Within r2SCAN+U, Ca2FeOsO6 (space group P21) is found to have a net magnetic moment μ of 0.00 μ_B/atom.
Within r2SCAN+rVV10, Ag2CdSnSe3S (space group Cm) is found to have a bulk modulus B of 53 GPa.
Within r²SCAN, HfNbONS2 (space group P21) is found to have an electronic contribution to the dielectric constant from r2SCAN of 9.36.
SrLaTi2O5N (space group Pc) was studied in r²SCAN, where its bulk modulus B equals 178 GPa.
wurtzite magnesium telluride was studied in r²SCAN, where its electronic contribution to the dielectric constant from r2SCAN equals 4.96.
Within Boltzmann equation in r2SCAN+U, NiRu(BO3)2 (space group R-3) (temperature: 300) (remark: without scattering by spins) is found to have a mean phonon thermal conductivity κph at 300 K calculated using r2SCAN with a Hubbard U correction of 18.1 W/m·K, a κ_lat along the lowest-conductivity axis (T = 300 K, BTE, r²SCAN+U) of 14.61 W/m·K and a r2SCAN+U Boltzmann-transport phonon thermal conductivity anisotropy factor (highest/lowest direction) at T = 300 K of 1.36.
Within r²SCAN, an YFeB2(112) slab (space group Pnma) is found to have a work function φ of 3.49 eV.
Within r2SCAN, harmonic, SnOF2 (space group C2/c) (element: Sn) is found to have a r2SCAN-calculated lowest optical vibrational frequency at Γ (minus sign for imaginary modes) of 140 1/cm, a highest zone-centre mode frequency from r²SCAN, neglecting LO–TO splitting of 859 1/cm, a softest cell-doubling zone-boundary phonon in r2SCAN (imaginary frequencies given as negative) of 47 1/cm, a r2SCAN most negative phonon frequency (0 if no imaginary modes) of 0 1/cm, a maximum phonon wavenumber at the r2SCAN level of 939 1/cm and an average phonon frequency (r2SCAN) of 316 1/cm.
GaAl4As5 (space group R3m) was studied in r2SCAN+rVV10, where its theoretical bandgap energy equals 1.57 eV.
Within HSE, sodium dimolybdate (space group C2/m) is found to have a theoretical bandgap energy of 5.29 eV.
Within G₀W₀@r2SCAN, with spin-orbit coupling where it matters, at 300 K, GeSi3C4 (space group Pmn21) is found to have a G0W0 hole density-of-states effective mass of 1.45 m₀.
Within r2SCANh, TiGeWO6 (space group Cmmm) is found to have a theoretical minimum vertical gap between the valence and conduction bands of 1.26 eV, a bandgap calculated with spin–orbit coupling (SOC) of 0.94 eV, a theoretical density of 7.20 g/cm³ and a signed distance to the hull of all other phases (positive above) of 44 meV per atom.
Within r²SCAN, Ca4Sc3N5 (space group Immm) is found to have a r2SCAN resistivity of a square wire of width 8 nm at 300 K, including any spin-orbit correction of 31.2 uOhm cm, a r2SCAN Drude scattering time τ of electrons at 300 K, including any SOC correction of 47.7 fs, an electrical resistivity due to phonon scattering at 77 K in the Ziman approximation, using r2SCAN with any correction for spin-orbit interaction of 2.31 uOhm cm, an unscreened plasma frequency (r2SCAN, spin-orbit corrected where applicable) of 2.20 eV, a temperature coefficient of the phonon-limited resistivity at 300 K (r2SCAN, with any spin-orbit correction) of 0.408 % per K and an electrical resistivity anisotropy ratio (max/min) of 27.98.
Within r²SCAN, the (001) surface of WO3 (space group C2) is found to have a γ_surf of 0.53 J/m2.
MgHg2CdTe4 (space group I-42m) was studied in AMSET without the carriers' screening of phonons (r2SCAN's bands fitted to HSE06's, with spin-orbit coupling), where its hole mobility at 300 K (AMSET) equals 34 cm²/Vs, its maximum p-type power factor at 300 K from AMSET equals 6.7 μW/(cm K²), its thermoelectric power from AMSET for 10¹⁹ holes/cm³ at 300 K equals 287 uV/K, its peak p-type ZT at 300 K with an assumed lattice thermal conductivity equals 0.17, its hole mobility μh at 300 K along the second-highest-mobility axis (AMSET) equals 34 cm²/Vs and its intrinsic hole–polar-phonon scattering rate at 300 K equals 92.2 per ps.
In the lab, OsSi (P213) shows a band gap of 0.34 eV (cubic FeSi type, 300 K). Within HSE, B20 osmium monosilicide is found to have a theoretical minimum vertical gap between the valence and conduction bands of 1.19 eV.
Within a learned potential, harmonic, on a structure that the potential relaxed and DFT didn't, BaInO (space group P4/nmm) is found to have a MLIP-predicted lowest ω_opt(Γ) (< 0 if imaginary) of 31 1/cm, a highest zone-centre mode wavenumber from an ML force field neglecting LO/TO splitting of 379 1/cm, a lowest phonon frequency at cell-doubling wavevectors from a machine-learning potential (negative if imaginary) of -4 1/cm and a highest phonon frequency from a machine-learned interatomic potential of 405 1/cm.
Within phonons alone in r2SCAN, at 300 K, YB2C2 (space group I4/mcm) is found to have an electronic mean free path ℓ at T = 300 K from r²SCAN, with any spin–orbit coupling correction included of 9.2 nm and a phonon contribution to the electrical resistivity at 300 K of 17.88 uOhm cm.
Within r²SCAN, YScTe2 (space group Pmma) is found to have a signed distance to the hull of all other phases (positive above) of 27 meV per atom and a D(EF) of 0.64 per eV per atom.
ZnCoRhO4 (space group Imma) was studied in HSE, where its maximum phonon frequency ω_max at Γ (HSE06, no NAC) equals 692 1/cm, its maximum IR mode intensity calculated with HSE06 equals 828 km/mol per formula unit, its ΣI_IR/V (all modes, HSE06) equals 49.47 km/mol per Å³, its HSE06 IR intensity ratio I_max/ΣI equals 24 % and its ν (strongest IR line, HSE06) equals 574 1/cm.
The (010) surface of Cu2CdSiS4 (space group Pmn21) was studied in r²SCAN, where its valence band maximum below the vacuum level equals 5.29 eV.
AlBS3 (space group Cc) was studied in r²SCAN, where its theoretical bandgap energy equals 2.94 eV.
In the lab, BeO (P63mc) shows a thermal conductivity of 250 W/(m K) (substrate). Within r²SCAN, zinc-blende beryllium oxide (temperature: 300) is found to have a κL along c at 300 K (r2SCAN-BTE) of 459.08 W/m·K.
Ba2SrIr2O9 (space group Cm) was studied in HSE, where its theoretical bandgap energy equals 2.18 eV.
In experiments on Cs2Cd3Te4 (phase not stated), the density is 5.54 g/cm³. Within r2SCAN+rVV10, Cs2Cd3Te4 (space group Ibam) is found to have a theoretical density of 5.40 g/cm³, a signed distance to the hull of all other phases (positive above) of -34 meV per atom and a cohesive energy per atom of 2.59 eV atom⁻¹.
Within HSE, MgCdS2 (space group I-42d) is found to have a formation energy per atom of -1.17 eV atom⁻¹.
K3O (space group R-3c) was studied in r²SCAN, where its theoretical density equals 1.15 g/cm³, its signed distance to the hull of all other phases (positive above) equals 27 meV per atom, its cohesive energy per atom equals 2.20 eV atom⁻¹ and its D(EF) equals 0.38 per eV per atom.
Within G₀W₀@PBEsol, Fe4CoNi (space group P3m1) is found to have a G0W0/PBEsol hot-electron lifetime at 2 eV of 2.9 fs, an electron inelastic mean free path at 2 eV (G0W0 on top of PBEsol) of 1.0 nm, an electron inelastic mean free path at 5 eV (G0W0 on top of PBEsol) of 1.1 nm, a PBEsol+G0W0 quasiparticle lifetime of holes 2 eV below the Fermi level of 3.8 fs, a PBEsol+G₀W₀ inelastic mean free path (IMFP) of 2 eV holes of 0.5 nm and a majority/minority spin ratio of the hot-electron mean free path at 2 eV from one-shot GW on top of PBEsol of 32.2.
Within r2SCAN+U, Cu3TiTa3O11 (space group R-3c) (temperature: 300) is found to have a c-axis lattice thermal conductivity at 300 K from the Boltzmann transport equation with r2SCAN+U of 1.69 W/m·K.
Within r²SCAN, a Zr3B4N(01-18) slab (space group R-3m) is found to have a work function φ of 3.70 eV.
Within r2SCAN, from the Fermi surface, Ag4CdSn (space group Amm2) is found to have an average plasma frequency of 7.15 eV.
SrGeN2 (space group P21/c) (gap: HSE06, wavelength: 193, period: 100, width: 30, height: 150) was studied in an index that was given by hand (remark: with an index that was given by hand), where its wire-grid polarisation extinction ratio for 193 nm light equals 59.5 dB, its wire-grid polarizer transmittance at 193 nm equals 28 %, its film refractive index at 193 nm equals 2.21 and its thin-film extinction coefficient (k) at λ = 193 nm equals 1.18.